crystal & space group & functional & result \\
\hline
BaSr$_3$Ni$_2$ & C2/m & r²SCAN+rVV10 & net magnetic moment 0.02 μB per atom \\
triclinic Br8 Cu2 Rb1 U1 & P-1 & r²SCAN+U & volume 35.0 Å³ per atom \\
Ta2CoRh5 & Pbam & r²SCAN & mean Bader basin volume (Ta) 12.3 Å³; mean Bader basin volume (Co) 11.3 Å³; mean Bader basin volume (Rh) 15.5 Å³ \\
C17H13ClFNO3 & P-1 & r²SCAN+rVV10 & formation energy -0.17 eV per atom \\
TcI2F2 & Immm & r²SCAN+rVV10 & mean Bader charge (Tc) 1.44 e; mean Bader charge (I) -0.05 e; mean Bader charge (F) -0.67 e \\
BiAsO$_3$ & P2$_1$/c & r²SCAN & distance to the next valence band 0.19 eV \\
SrRu2O8 & C2/c & r²SCAN & quadrupole coupling size (Ru) 35.8 MHz; highest NQR line (Ru) 9.96 MHz \\
RbKCl$_2$F$_2$ & I4mm & r²SCAN & mean Bader charge (Rb) 0.89 e; mean Bader charge (K) 0.89 e; mean Bader charge (Cl) -0.09 e; mean Bader charge (F) -0.80 e \\